Task: estimate the PBEsol result for CuIrAl4 (space group Pmmn) (superlattice with 2/2 periodicity).
Answer: volume 16.4 Å³/atom

Task: estimate the r2SCAN result for Lu2NiIrAl4 (space group Amm2) (1 + 1 superlattice).
Answer: volume 17.5 Å³/atom